Mo substituting for Cu at the Σ5 (310)[001] symmetric tilt grain boundary in θ-CuAl2 (most stable site, one solute atom per 0.91 nm²) was studied in r2SCAN meta-GGA (remark: a lower, rearranged form isn't counted), where its d$_{min}$(Mo-Al) at the Mo solute equals 2.58 Å, its d$_{min}$(Mo-Cu) at the Mo solute equals 2.60 Å and its V$_{Vor}$(Mo solute) equals 14.9 Å³.